According to DFT (LDA), a bilayer of α-In2Se3-type Ga2Te3 (fourfold side down) on α-In2Se3-type Ga2Te3 (fourfold side up) midway between AcBbA BaAcB and AcBbA CbBaC stacking (sites lettered from the bottom, anions in capitals) (remark: not checked against measurements; rough, as the gap is nearly or fully closed; a layer's own planes slip at some shifts, so it may keep its form only by symmetry; a layer's own planes begin to slip between the stable stackings) has an energy relative to AcBbA BaAcB stacking of 19.48 meV per unit cell.